When MgNi4S6 (space group R-3, No. 148) is calculated with WC (remark: doubtful: it includes the strain energy of another functional's geometry), the formation energy is -0.5 eV/atom.
We ran SevenNet-l3i5+D3(BJ) (machine-learned potential) on KNaHI (space group P4mm, No. 99) (remark: without LO-TO splitting) and found that its highest-frequency Γ mode without LO–TO splitting is 676 cm-1.